Calculated properties

harmonic transition-state theory on rev-vdW-DF2 predicts that the Ru(101̄1) surface step Ru(C₆H₆)* + O* → Ru* + cyclo[CH(O)CHCHCHCHCH]* (remark: this method missed its lab check on barriers; an adsorbate's ring lies on the surface, and has nearly left its metal; the saddle is only one stage's, and another may be higher; DFT didn't follow the whole path) has a log10 of the forward rate constant in s⁻¹ (200 °C, per site at unit coverages) of -11.6, a log10 of the forward rate constant in s⁻¹ (300 °C, per site at unit coverages) of -7.2 and a log10 of the forward rate constant in s⁻¹ (400 °C, per site at unit coverages) of -4.1. transition-state theory on HSE06-D3(BJ)//r2SCAN+rVV10 with a ωB97M-V cluster correction gives the etch step (*O)2SiF(OH) + HF(g) + NH3(g) → (*O)2SiF2 + H2O(g) + NH3(g) (HF replacing OH, with NH3 as the proton's relay) on low-quartz SiO₂ (0001) surface covered with geminal silanols at 9.7 OH groups per nm² (1.44 nm² surface cell) (remark: r2SCAN+rVV10 missed its lab check on barriers; a higher saddle may lie on the way; a proton is already shared or passed in the adsorbed state; the products lie above the transition state; the saddle covers only a later part of the step; the saddle may be that of another motion) a log10 of the rate constant of crossing the barrier in s⁻¹ (from the adsorbed state, 25 °C) of 2.7, a log10 of the rate constant of crossing the barrier in s⁻¹ (from the adsorbed state, 250 °C) of 7.7 and a log10 of the rate constant of crossing the barrier in s⁻¹ (from the adsorbed state, 600 °C) of 10.5. r2SCAN molecular dynamics predicts that the recoil ejection of ZrBr3 from the surface of initially bare monoclinic ZrO2(-111), then modified (O replaced by 2 Br: 6.8 per nm²) (kick along the outward normal to the group ZrBr3 as a whole, which has 3 Zr-Br bonds to the surface and whose Zr lies 2.12 Å below the highest atom, 1.33 nm² cell at 0 K, one trajectory after a recoil of 2.348 eV, the departing fragment being the kicked atoms with any ligands that hung on them, less any that have broken away) (remark: may be off, as the trajectory didn't conserve energy well) has a greatest force pulling the departing fragment back of 0.96 eV/Å and a rise of the departing fragment at the greatest force of 0.70 Å. r2SCAN molecular dynamics gives the recoil ejection of H from the surface of initially bare W(110), then modified (added H: 21.2 per nm²) (kick along the outward normal to the H atom, which has 2 H-W bonds to the surface and is outermost, 0.85 nm² cell at 0 K, one trajectory after a recoil of 2.985 eV) a gain in potential energy (at 2.34 fs) of 0.69 eV, a gain in potential energy (at 5.26 fs) of 1.79 eV, a gain in potential energy (at 9.69 fs) of 2.52 eV, a gain in potential energy (at 16.59 fs) of 2.71 eV and a gain in potential energy (at 24.11 fs) of 2.74 eV. LAK on r2SCAN geometries gives an O atom (bonded to 2 Ga and 2 Zn at 1.89 to 2.14 Å) in amorphous Ga-Zn-O with Ga:Zn = 1:1 (quenched sample no. 7, free of defects) (remark: such values missed their lab check; a learned potential made the glass) a quadrupole coupling C_Q of ¹⁷O of -3.28 MHz. r2SCAN predicts that 4H-SiC (P63mc) with V on 6.25% of the Si sites (3.0×10²¹ cm⁻³) (periodic array of neutral dopants, site beside 4 C (quasi-cubic), at the undoped r2SCAN lattice, no spin-orbit coupling) (remark: not checked against measurements) has a shift of the valence band edge on doping (aligned at the host's cores) of -0.142 eV, a spectral weight kept by the valence band edge of 83 %, a share of the valence band edge on V of 1.1 %, a spin splitting of the valence band edge (minority minus majority) of 0.003 eV, a shift of the conduction band edge on doping (aligned at the host's cores) of -0.044 eV and a spectral weight kept by the conduction band edge of 80 %. r2SCAN+rVV10 predicts that one Br atom on free-standing graphene with a six-atom hole (one ring) whose 6 rim atoms each carry one H (at the transition state for passing through) (remark: within the noise) has a harmonic wavenumber of the guest with the sheet held still (3rd highest mode, negative if imaginary) of -95 cm-1. HSE06 gives a molybdenum substitutional on aluminum (MoAl) in α-aluminium oxide (No. 167) (μ_tot(q = +2) = 1 μB, μ_tot(q = +1) = 2 μB) a transition level above valence band (+2/+1) of 2.26 eV and a transition level below conduction band (+2/+1) of 5.86 eV. r2SCAN predicts that Ti on Si's site next to interstitial N in 4H-SiC (P63mc) (in its lowest form at each charge) (remark: the spin is unsure; its two charges lie on unlike sites or axes; not checked against measurements) has a transition level above valence band (+1/0) of 0.12 eV, a pressure coefficient of the transition level's height above the valence band (+1/0) of 6 meV/GPa and a pressure coefficient of the transition level's depth below the conduction band (+1/0) of -4 meV/GPa. r2SCAN ΔSCF on r2SCAN+rVV10 geometries predicts that a Si atom (bonded to O and 3 C) of intact adsorbed SiMe3(OH) on bare (111)-oriented rhodium surface (adsorbate coverage of 1.01 per nm²) (remark: not checked against measurements; the hole is probably overscreened in this small cell) has a core-level Si 2p3/2 binding-energy shift (relative to Si bonded to O and 3 C in gaseous SiMe3(OH), after adding the adsorbate-free surface's work function) of -0.20 eV and a final-state (screening) part of the Si 2p3/2 shift (relative to Si bonded to O and 3 C in gaseous SiMe3(OH), after adding the adsorbate-free surface's work function) of -1.76 eV. r2SCAN ΔSCF on r2SCAN+rVV10 geometries predicts that a surface O atom (bonded to H and Zn, and to Hf of the adsorbate; donating an H bond to O; 0.6 Å above the adsorbate-free surface's top heavy atom) beside the adsorbed product of the step O-H* + Hf(NMe2)4 → O-Hf(NMe2)3* + HNMe2 on hydroxyl-covered wurtzite-type ZnO(0001) bearing 5.6 bridge-bonded OH groups per square nanometer (adsorbate coverage of 0.92 per nm²) (remark: its lab check passed, but had no case like this; the slab has an unscreened polarization field; the slab's own field lowers the top's lines by roughly 0.2 eV against the substrate's; the product may have lower forms) has a core-level O 1s binding energy (from the vacuum level of the adsorbate-free surface, calibrated to one measured line) of 534.35 eV, a core-level O 1s binding-energy shift (relative to the substrate's own line) of 1.08 eV and an initial-state part of the O 1s shift (relative to the substrate's own line) of 0.09 eV. HSE06 on r2SCAN geometries predicts that an O atom (neighbours In at 2.05 Å (which has 3 O), In at 2.08 Å (5 O), In at 2.12 Å (5 O); 2.66 Å from the defect) at an O vacancy holding one H (charge 0; as H on metal; the missing O was bonded to 3 In and 1 Ga; nearest metals Ga at 1.8 Å, In at 2.3 Å, In at 2.5 Å, In at 2.8 Å and In at 3.5 Å) in amorphous mixed oxide of indium, gallium and zinc in the atomic proportions 10:1:1 (remark: not checked against measurements; a learned potential made the glass; it may ionize in a larger cell; this form is never the stable one in HSE06) has an isotropic ¹⁷O hyperfine coupling of -64.3 MHz, a principal ¹⁷O hyperfine value (smallest in size) of -49.5 MHz, a principal ¹⁷O hyperfine value (middle in size) of -50.6 MHz and a principal ¹⁷O hyperfine value (largest in size) of -92.8 MHz. HSE06 on r2SCAN geometries predicts that As-site-doped AlAs (F-43m) with 6.8×10²⁰ Si atoms per cm³ (3.12% of that sublattice) (without spin-orbit coupling, periodic arrangement of neutral dopant atoms, undoped bulk r2SCAN cell dimensions) (remark: not checked against measurements) has a Fermi level below the valence band edge (undoped host with as many holes in rigid bands) of 0.150 eV and a density of states at the Fermi level (undoped host with as many holes in rigid bands) of 6.7e+21 per eV per cm³. ωB97M-V//ωB97X-D3(BJ) gives the gas-phase dissociation Nb(O)H(OiPr)2⁺ (rearranged) → NbO(OiPr)2⁺ + H (remark: not checked against measurements) a dissociation energy at 0 K of 3.05 eV. TASK predicts that an As vacancy near the interface of Al2O3 on As-terminated GaAs(001) (9.4 Å into the GaAs from interface 1, the upper As-terminated (001) face of GaAs against Al2O3, at a site bonded to 4 Ga) (remark: one site in one model; a metastable level in HSE06; the same calculation in HSE06 missed its lab check) has a transition level above valence band of GaAs (+1/0) of 0.63 eV and a transition level above valence band of GaAs (0/-1) of 0.33 eV. LAK on r2SCAN geometries gives an In atom (bonded to 5 O; 3.76 Å from the defect) at an O vacancy (charge +2; the missing O was bonded to 4 In; nearest metals In at 2.4 Å, In at 2.4 Å, In at 2.4 Å, In at 2.5 Å and In at 3.1 Å) in glassy In₂O₃ (remark: such values missed their lab check, which had only other elements; a learned potential made the glass) a quadrupole coupling C_Q of ¹¹⁵In of 262 MHz. rev-vdW-DF2//r2SCAN+rVV10 predicts that the etch step Cl2(g) → Cl (held as an anion, near the surface but with no covalent bond to it) + Cl (on the site's own Si and its neighbour Ge), with the surface's Si-Ge parted (the first reaction of Cl2 near the Si-Ge back bond of (*Ge)2(*GeCl)SiCl; Ge in place of three of the site's Si neighbours) on Cl/Si(100)-(2×1) with Cl-Si-Si-Cl dimers (1.18 nm² surface cell) (remark: not checked against measurements) has an adsorption energy before reaction (negative if bound) of -0.21 eV and a reaction energy (from the separated reactants to the product) of -0.18 eV. r2SCAN predicts that a regular near-interface Ge-Ge bond in a nitrided-GeO₂/Ge(001) stack (0.1 Å into the amorphous GeO2 from interface 2, at a site bonded to 3 Ge + 1 O, Fermi level at the VBM of Ge) (remark: one site in one model; not checked against measurements) has a formation energy from the neutral site as built (charge 0) of 0.00 eV and a formation energy from the neutral site as built (charge -2) of 1.92 eV. transition-state theory on HSE06-D3(BJ)//r2SCAN+rVV10 with a CCSD(T) cluster correction predicts that the etch step (*Ge)2(*GeH)Ge(OH) + HCl(g) → (*Ge)2(*GeH)GeCl + H2O(g) (HCl replacing OH) on Ge(100)-(2×1) surface with one OH and one H per dimer (all OH on the same side of the dimer row) (the Ge atom with initial neighbours O 1.80 Å, Ge 2.44 Å, Ge 2.45 Å, Ge 2.52 Å, cleaving its 1.80 Å bond, 1.28 nm² slab cell) (remark: r2SCAN+rVV10 missed its lab check on barriers; a higher saddle may lie on the way; a proton is already shared or passed in the adsorbed state; the saddle covers only a later part of the step) has a log10 of the rate constant of crossing the barrier in s⁻¹ (from the adsorbed state, 25 °C) of 8.6, a log10 of the rate constant of crossing the barrier in s⁻¹ (from the adsorbed state, 250 °C) of 10.5 and a log10 of the rate constant of crossing the barrier in s⁻¹ (from the adsorbed state, 600 °C) of 11.5. RPBE//rev-vdW-DF2 gives the surface reaction cyclo[CH₂CH₂CH₂CH₂CH₂CH₂](ads) → cyclo[CH₂CH₂CH₂CH₂CH₂CH](ads) + H(ads) on Ti₅Si₃(0001) with mixed Si/Ti termination (remark: the program warned about an electronic state; the reactant is unbound in this method, so this means little) an activation barrier from the adsorbed reactant of 0.80 eV. TASK on r2SCAN geometries predicts that Si-site-doped SiGe (F-43m) with 3.7×10²⁰ Be atoms per cm³ (1.56% of that sublattice) (neutral dopants arranged periodically in an ordered alloy, fixed undoped r2SCAN cell, without spin-orbit interaction) (remark: not checked against measurements) has a Fermi level below the valence band edge (undoped host with as many holes in jellium) of 0.329 eV. ωB97X-D3(BJ) gives the MoO₂Cl₂ + CH₃SH → MoO₂(CH₃S)Cl + HCl protolysis transition state in the gas phase (on the S = 0 spin surface) a magnitude of the imaginary frequency of 365 cm-1 and a total Hirshfeld charge on the first reactant's atoms of -0.10 e. RPBE gives O at the Σ3 (112)[1-10] symmetric tilt grain boundary in bcc Ta (one solute atom per 0.80 nm²) (remark: only its sign in r2SCAN was checked against measurements) a Rice-Wang change in the work of separation per solute atom (negative if embrittling) (solute left where the cleavage finds it) of -1.18 eV. ωB97M-V//ωB97X-D3(BJ) gives gas-phase negative ion formation via e⁻ + NbCl₅(C₂H₄) → NbCl₄(C₂H₄)⁻ + Cl (remark: not checked against measurements) a thermochemical threshold energy at 0 K of -0.30 eV. PBEsol on r2SCAN geometries gives Sc on W's site in W2C (P-31m) (rich limits set by the pure elements or spontaneous vacancies, ignoring other compounds) (remark: not checked against measurements) a solution energy (W-rich, Sc from bulk Sc) of -1.48 eV and a solution energy (C-rich, Sc from bulk Sc) of -1.58 eV. HSE06 predicts that the strontium–vacancy complex (SrHf–VO) in monoclinic hafnium dioxide (No. 14) (oxygen site having 3 hafnium neighbours, mean distance 2.08 Å, excess of spin-up over spin-down worth 0 μB at charge +2 and 1 μB at charge +1, charge +1 relaxed to a metastable form) (remark: one charge is never the lowest (negative U); such values missed their lab check) has a relaxation energy (charge +2, from the geometry of charge +1) of 1.30 eV, a Huang Rhys factor (charge +2, from the geometry of charge +1) of 42, an effective phonon energy (charge +2, along the +2/+1 configuration coordinate) of 26 meV, a relaxation energy (charge +1, from the geometry of charge +2) of 1.27 eV, a Huang Rhys factor (charge +1, from the geometry of charge +2) of 39 and an effective phonon energy (charge +1, along the +2/+1 configuration coordinate) of 28 meV. PBEsol on rescaled r2SCAN geometries gives a single O atom inserted into amorphous Ru₈₀P₂₀ (mean over configurations, site fraction ½ on the most stable site, ideal triplet O₂ gas reservoir) (remark: not checked against measurements; a most stable site has a host atom moved to another place, and a lower one may have been missed; a learned potential made the glass) a log10 of the gas pressure in bar (25 °C) of -13.8, a log10 of the gas pressure in bar (100 °C) of -9.1 and a log10 of the gas pressure in bar (400 °C) of -0.8. r2SCAN molecular dynamics gives one impact of a neutral 35 eV Ar atom on uncovered MgO(100) substrate (incident along the normal, aimed at a point 0.1 Å from the middle of the widest gap between the top atoms, on a line that passes 1.40 Å from O at the top and 1.45 Å from Mg at the top, slab at 0 K, depths below the host's highest atom, negative above it) (remark: one trajectory, not a mean) a depth of the projectile (at 30.1 fs) of -0.44 Å, a depth of the projectile (at 44.3 fs) of 0.21 Å, a depth of the projectile (at 125 fs) of 0.08 Å, a depth of the projectile (at 152.3 fs) of -1.11 Å, a depth of the projectile (at 186 fs) of -2.98 Å and a depth of the projectile (at 207.9 fs) of -4.23 Å. PBEsol on HSE06 geometries predicts that an O vacancy with added 2 F (charge +1; spin moment 1 μB; at the interface; nearest its centre are F at 1.0 Å, Hf at 1.5 Å and F at 1.6 Å) in a stack of orthorhombic Hf0.5Zr0.5O2(100) on amorphous SiO2 (remark: atoms' shifts narrowly missed their lab check; one small model of the interface; the alloy is an ordered stand-in) has an initial-state O 1s binding-energy shift caused by the defect (one atom 2.9 Å from the defect's centre) of 0.30 eV, an initial-state Zr 3d binding-energy shift caused by the defect (one atom 3.0 Å from the defect's centre) of 0.24 eV, an initial-state O 1s binding-energy shift caused by the defect (one atom 3.1 Å from the defect's centre) of 0.02 eV, an initial-state Si 2p binding-energy shift caused by the defect (one atom 3.2 Å from the defect's centre) of 0.11 eV, an initial-state O 1s binding-energy shift caused by the defect (one atom 3.2 Å from the defect's centre) of 0.06 eV and an initial-state O 1s binding-energy shift caused by the defect (one atom 3.3 Å from the defect's centre) of 1.18 eV. r2SCAN predicts that the vacancy–hydrogen complex (Va_Zn–Hᵢ) in sphalerite zinc(II) selenide (energetically preferred configuration in each charge state) (remark: not checked against measurements) has a relaxation volume (charge -1, Fermi level at the valence band top) of -6.6 Å³, a relaxation volume (charge -1, Fermi level at the conduction band bottom) of -17.1 Å³, a slope of the formation energy with tensile biaxial strain in the (001) plane (charge -1, Fermi level at the valence band top) of 22 meV/%, a slope of the formation energy with tensile strain under uniaxial stress along [110] (charge -1, Fermi level at the valence band top, minimum over orientations) of 5 meV/% and a slope of the formation energy with tensile strain under uniaxial stress along [110] (charge -1, Fermi level at the valence band top, maximum over orientations) of 18 meV/%. HSE06 ΔSCF on r2SCAN geometries gives an O atom (of a hydroxyl; neighbours Zn at 2.03 Å (which has 5 O), In at 2.23 Å (5 O); H at 0.977 Å; 0.98 Å from the defect) at two interstitial H from a split H2 (charge 0; as one H on metal and a hydroxyl; the metals nearest to either H are Zn at 1.6 Å, Zn at 1.7 Å, Zn at 2.5 Å, Zn at 2.5 Å and In at 2.7 Å) in amorphous In-Zn-O with In:Zn = 1:3 (remark: a learned potential made the glass; includes a lasting rearrangement of the glass) a core-level O 1s binding-energy shift (relative to its element's mean in the defect-free film) of 1.06 eV. rev-vdW-DF2 predicts that the Ta_Si defect 3.8 Å beneath the Co/Si-terminated (110) surface of CoSi₂ (remark: this method missed its lab check on pure metals) has a substitution energy (Ta taken from solid Ta, Si returned to solid Si) of 0.50 eV.